Within PBEsol + spin-orbit coupling, Hf₄CN₃ [Pm3̄m] is found to have a plasma energy of 7.4 eV, a root mean square Fermi speed of 0.96 ×10⁶ m/s, a states of both spins at Fermi level of 0.26 per eV per atom, an electron phonon coupling lambda of 0.55, a transport electron phonon coupling of 0.69 and a phonon energy below which half of the transport coupling lies of 21 meV.
The Te 3d5/2 core level of In4Te3 [Pnnm] was studied in DFT-HSE06, where its binding energy from the valence band top equals 569.47 eV.
PdB₂S₄O₁₆ [P1̄] was studied in r2SCAN+rVV10, where its vibrational free energy (50 K) equals 108 meV/atom, its vibrational free energy (100 K) equals 107 meV/atom, its vibrational free energy (200 K) equals 99 meV/atom, its vibrational free energy (298 K) equals 87 meV/atom, its vibrational free energy (600 K) equals 21 meV/atom and its vibrational free energy (1000 K) equals -116 meV/atom.
Within r2SCAN + spin-orbit coupling, electrons in BaSn2O3 [Imma] (remark: The undoped crystal's own electrons and holes change the coefficient by 10 μV/K or more up to 10¹⁸ per cm³ at 900 K, and the second set's often at heavier doping and lower temperature too. Those values hang on the gap, and on giving electrons and holes the same relaxation time. r2SCAN usually makes a gap too narrow. HSE06 gives these bands a gap of 1.28 eV) is found to have a Seebeck coefficient at 900 K (doping 1e+18 per cm³) of -520 μV/K, a Seebeck coefficient at 900 K (doping 1e+19 per cm³) of -405 μV/K, a Seebeck coefficient at 900 K (doping 1e+20 per cm³) of -216 μV/K and a Seebeck coefficient at 900 K (doping 1e+21 per cm³) of -66 μV/K.
zinc scandium chromium oxide (ZnScCrO₄) [Imma] (temperature: 300 K) was studied in r2SCAN+U, where its lattice thermal conductivity equals 24 W/(m K), its isotopically pure lattice thermal conductivity equals 24 W/(m K), its lattice thermal conductivity in 100 nm grains equals 10 W/(m K), its lattice thermal diffusivity equals 8.4 mm²/s, its isochoric heat capacity equals 2.81 MJ/(m³ K) and its heat capacity weighted anharmonic linewidth percent of frequency equals 1.1.
ThNF [R3̄m] was studied in DFT-r2SCAN, where its mean on site force constant (Th) equals 288 N/m, its mean on site force constant (N) equals 189 N/m and its mean on site force constant (F) equals 76 N/m.
Within r2SCAN+rVV10 and r2SCAN, Hg2SnSe4 [I-4] (remark: signs depend on the cell's orientation) is found to have a piezoelectric strain coefficient (d14) of 19.6 pC/N, a piezoelectric strain coefficient (d15) of 0.0 pC/N, a piezoelectric strain coefficient (d31) of -4.4 pC/N and a piezoelectric strain coefficient (d36) of 15.6 pC/N.
Within DFT-r2SCAN, α-ThSiO₄ is found to have an isochoric specific heat at 298 K of 0.323 J/(g K).